Simulation summary

Within PBEsol, the band of the rock of NH2 bonded to Si (the higher in wavenumber of 2 such; 4 modes per cell) at the reacting site after the step N-H* + MoF6 → N-MoF5* + HF on (0001) surface of β-Si<sub>3</sub>N<sub>4</sub> bearing 6.0 NH<sub>2</sub> and 6.0 NH per square nanometer (computational cell 1.5 nm² in area) (remark: not checked against measurements; the product may have lower forms) is found to have an IR intensity per cell with the field normal to the surface of 20 km/mol.
The band of the bend of NH bonded to Al and Hf (mixed with the symmetric N-C stretch of CH3 bonded to N; the higher in wavenumber of 2 such; one mode per cell) at the reacting site after the step N-H* + Hf(NMe2)4 → N-Hf(NMe2)3* + HNMe2 on AlN(10-10) with 1 ML NH<sub>2</sub> atop surface Al and 1 ML H atop surface N (one per site) (computational cell 0.9 nm² in area) was studied in rev-vdW-DF2 (remark: not checked against measurements; the product may have lower forms), where its IR intensity per cell with the field normal to the surface equals 19 km/mol.
Within r²SCAN+rVV10, the band of the bend of OH bonded to two Al (the highest in wavenumber of 4 such; one mode per cell) at the reacting site after the step O-H* + MoOCl4 → O-MoOCl3* + HCl on hydroxylated α-Al<sub>2</sub>O<sub>3</sub>(0001) (15.3 bridging OH/nm²) (computational cell 1.4 nm² in area) (remark: not checked against measurements; the product may have lower forms) is found to have an IR intensity per cell with the field normal to the surface of 15 km/mol.
Within rev-vdW-DF2, the band of the C-H stretch of CH3 bonded to Si (one mode per cell) on amorphous SiO2 with 4.1 Si-CH3 per nm² (computational cell 1.5 nm² in area) (remark: not checked against measurements; one small patch, and a learned potential made the glass) is found to have an IR intensity per cell with the field normal to the surface of 0.5 km/mol.
Within PBEsol, the band of the rock of BH2 bonded to Si (one mode per cell) at the reacting site after the step BH3(g) → BH2* + H* (at an adatom and the nearest rest atom (bare Si and bare Si)) on clean Si(111)-2×2 with adatoms (computational cell 1.5 nm² in area) (remark: not checked against measurements; the product may have lower forms) is found to have an IR intensity per cell with the field normal to the surface of 0.0 km/mol.
The band of the bend of GeH bonded to three Ge (the higher in wavenumber of 2 such; one mode per cell) at the reacting site after the step GeH3* → GeH* + H2(g) (at two bonded surface atoms (Ge-GeH3 and Ge-H)) on Ge(110) covered with hydrogen except at the reacting site (computational cell 1.4 nm² in area) was studied in PBEsol (remark: not checked against measurements; the product may have lower forms), where its IR intensity per cell with the field normal to the surface equals 0.1 km/mol.
Within rev-vdW-DF2, the band of the bend of GeH bonded to two Ge and Si (mixed with the bend of GeH bonded to Ge and two Si; 2 modes per cell) on Si0.5Ge0.5(100)-(2×1), with one H on each dimer atom (1.2 nm² cell) (remark: not checked against measurements; one random arrangement of the alloy) is found to have an IR intensity per cell with the field normal to the surface of 0.4 km/mol.
Within PBEsol, the band of the O-H stretch of hydrogen-bonded OH bonded to two Hf (the lower in wavenumber of 2 such; one mode per cell) at the reacting site before the step (O)2HfCl2* + H2O → (O)2HfCl(OH)* + HCl (earlier: HfCl4 binds at O-H and loses Cl as HCl, then the grafted group loses Cl as HCl to another O-H) on OH-covered monoclinic HfO<sub>2</sub>(-111) (2.3 terminal OH nm⁻², 2.3 bridging OH nm⁻²) (computational cell 1.3 nm² in area) (remark: not checked against measurements; rough, from few k-points) is found to have a sum of the two in-plane components of the infrared intensity per cell of 2600 km/mol.
Within r²SCAN+rVV10, the band of the rock of SH2 bonded to Zn (mixed with the wag of SH2 bonded to Zn; the higher in wavenumber of 2 such; one mode per cell) on H<sub>2</sub>S/zb-ZnS(110) (one molecule per top-layer Zn, 1/3 dissociated into SH and H) (computational cell 1.2 nm² in area) (remark: not checked against measurements) is found to have an IR intensity per cell with the field normal to the surface of 0.0 km/mol.
Within rev-vdW-DF2, the band of the symmetric Ir-O stretch of O bonded to three Ir (4 modes per cell) on Ir(111), with a quarter layer of O in fcc hollows (2×2) (computational cell 1.0 nm² in area) (remark: not checked against measurements) is found to have an IR intensity per cell with the field normal to the surface of 13 km/mol.
Within rev-vdW-DF2, the band of the rock of CH3 bonded to Ru and Si (the 2nd highest in wavenumber of 3 such; one mode per cell) at the reacting site before the step Cl* + SiMe3* → SiMe3Cl (earlier: SiMe3Cl dissociates at its bond to Cl) on bare (0001)-oriented Ru (computational cell 1.0 nm² in area) (remark: not checked against measurements) is found to have an IR intensity per cell with the field normal to the surface of 0.3 km/mol.